First-principles data

[PBE] HfZr₃ [P6̄m2]: density of states within about 0.2 eV of the Fermi level = 0.944 states/eV per atom, mean Fermi velocity = 3.125 10⁵ m/s
[WC] AgCl, (110) film, about 10 Å thick, with Au for the outermost Ag (remark: doubtful): density of states within about 0.2 eV of the Fermi level = 0.157 states/eV per atom
[PBE] SrHg(110) surface [Pm3̄m], 11.4-Å-thick slab: density of states within about 0.2 eV of the Fermi level = 0.859 states/eV per atom
[PBEsol] B20 NiSi(001) surface, 4.5-Å-thick slab: density of states within about 0.2 eV of the Fermi level = 0.414 states/eV per atom
[PBE] cubic NbC(001) surface, 17.8-Å-thick slab: density of states within about 0.2 eV of the Fermi level = 0.379 states/eV per atom
[PBE+D3(BJ)] MoReS₄ [Cm]: density of states within about 0.2 eV of the Fermi level = 0.446 states/eV per atom
[r²SCAN] TaRu₂Al(110) surface [P4/mmm], 4.4-Å-thick slab: density of states within about 0.2 eV of the Fermi level = 0.873 states/eV per atom
[PBE+D3(BJ)] 3R-TaSe₂, 2D sheet, 1 layer thick: density of states within about 0.2 eV of the Fermi level = 0.802 states/eV per atom
[LDA] Fe₂NiNO(110) surface [I4mm], 7.9-Å-thick slab: density of states within about 0.2 eV of the Fermi level = 1.038 states/eV per atom, spin polarisation near the Fermi level = -35.60 %, largest spin moment on one atom = 3.453 μB
[PBE+D3(BJ)] TiSnS₄ [P2/m], 2D sheet, 3-layer slab (remark: doubtful): density of states within about 0.2 eV of the Fermi level = 0.154 states/eV per atom
[LDA] TiAl(110) surface [Pmmm], 9.5-Å-thick slab: density of states within about 0.2 eV of the Fermi level = 1.148 states/eV per atom
[PBEsol] HfZrCN [R3m], (11-20) surface, 8.1 Å film (remark: doubtful): density of states within about 0.2 eV of the Fermi level = 0.282 states/eV per atom
[r²SCAN+SOC] TaC, (112̄0)-oriented film, thickness ≈ 11 Å, Si substituted for the outermost C: density of states within about 0.2 eV of the Fermi level = 0.671 states/eV per atom
[LDA] Ta₃Ge₄Si₂ [C2]: density of states within about 0.2 eV of the Fermi level = 0.386 states/eV per atom
[LDA] WReS₄ [Cm], 2D sheet, 2-layer slab: density of states within about 0.2 eV of the Fermi level = 0.461 states/eV per atom
[PBE] D03 Fe₃Al(110) surface, 4.1-Å-thick slab: density of states within about 0.2 eV of the Fermi level = 0.817 states/eV per atom, spin polarisation near the Fermi level = -17.72 %, largest spin moment on one atom = 2.439 μB